Calculated properties

## bilayer of α-In2Se3 (fourfold side down) on α-In2Se3 (fourfold side up) in AcBbA AbBcA stacking, P = 4 GPa along the layer normal, ABC notation starting at the bottom, uppercase for anion sites
rev-vdW-DF2 results
remark: not checked against measurements; a layer's own planes slip at some shifts, so it may keep its form only by symmetry; sensitive to the choice of valence shells
energy (enthalpy) relative to AcBbA BcCaB stacking: 367.02 meV per unit cell
d_int (distance between the layers' facing atomic planes): 3.336 Å